We ran MACE-MPA-0 (machine-learned potential) on ordered CdS₀.₂₅Se₀.₂₅Te₀.₅ (P3m1) and found that its mean atomic volume is 32.5 A^3/atom.
We ran MACE-MPA-0 (machine-learned potential) on NiAu₃ (P4/mmm) (remark: without LO-TO splitting) and found that its top zone-centre optical mode is 181 cm^-1.
When IrTeI (P3m1) is calculated with r2SCAN+D3(BJ), the density is 8.897 g/cm^3, the average nearest-neighbor distance is 2.671 Å, the lattice constant a is 3.931 Å, the c-axis length is 6.231 Å and the average of the 3 shortest interatomic distances from the I site is 2.744 Å.
When RaCaSe₂ (R3̄m) is calculated with r2SCAN, the static dielectric constant κ is 12.2.
When hexagonal Laves phase ZrAl₂ is calculated with r2SCAN (remark: doubtful), the e-ph resistivity at 300 K (I ∥ ab) is 36.81 μΩ·cm, the phonon-limited electrical resistivity ρc at 300 K is 27.75 μΩ·cm, the EPC constant λ is 0.124 and the electron mean free path at 300 K is 13.17 nm.
When WNbC₂ (Amm2) is calculated with r2SCAN, the mean atomic volume is 11.0 A^3/atom.
When marcasite-type RuAs₂ (Pnnm) is calculated with r2SCAN, the longest As–X distance (X = first-shell neighbor) is 2.488 Å.
When ordered Sc₀.₈₇₅In₀.₁₂₅N (P4/mmm) is calculated with PBEsol (remark: without LO-TO splitting), the top zone-centre optical mode is 609 cm^-1.
When SrSnF6 (Fm-3m) is calculated with PET-MAD-S 1.6 (machine-learned potential) (remark: without LO-TO splitting), the top zone-centre optical mode is 621 cm^-1.
We ran CHGNet 0.3.0 (machine-learned potential) on ordered ZnSe₀.₅Te₀.₅ (P4̄m2) (+1% uniaxial strain along [001]) and found that its E_strain is 0.240 meV/atom and its stress along the uniaxial loading direction (positive for tension) is 0.239 GPa.
When AgAlTe₂ (P4₂/m) is calculated with TPSS, the electron band mass is 1.26 m0.
When Cd₅HgSSe₅ (R3) is calculated with r2SCAN, the lattice constant a is 7.471 Å, the c-axis length is 21.12 Å, the density is 5.805 g/cm^3 and the average nearest-neighbor distance is 2.611 Å.